DFT results

| compound | symmetry | case | method | remark | result |
|---|---|---|---|---|---|
| t-hafnium dioxide | - | O-site N (N_O), under +1% of biaxial strain in the (001) plane, 25% N | r2SCAN | - | calculated gap between filled and empty levels 0.965 eV |
| layered alpha-lithium metaaluminate | - | Al-site Pb (Pb_Al), under -0.75% of biaxial strain in the (0001) plane ({111} on the underlying cubic axes), 1 in 7 | HSE06@PBE | - | calculated gap between filled and empty levels 1.090 eV; net spin moment of the cell 0.999 μB; largest spin moment on one atom 0.257 μB |
| indium(II) telluride | I4/mcm, no. 140 | neutral In monovacancy (V_In) (10-fold site), 32-atom cell | LDA | - | calculated gap between filled and empty levels 0.000 eV |
| Al2Ga2PAs3 | P3m1, no. 156 | As-site Te (Te_As) (next to 3 Al and 1 Ga), 16.7% Te | LDA | - | calculated gap between filled and empty levels 0.000 eV |
| carbon | - | Si at a substitutional site (Si_C) in a sheet, 1.85% Si | HSE06 | doubtful: the k-mesh, or the interpolation on it, may be too coarse | calculated gap between filled and empty levels 0.190 eV |
| nevskite (bismuth monoselenide) | P-3m1, no. 164 | - | PBE+D3(BJ) | - | calculated gap between filled and empty levels 0.000 eV |
| SnSi7 | P-43m | neutral Sn-on-Si antisite (next to 4 Si), 32-atom cell | LDA | - | calculated gap between filled and empty levels 0.069 eV |
| In5P3As2 | Cm | - | PBE | - | calculated gap between filled and empty levels 0.000 eV |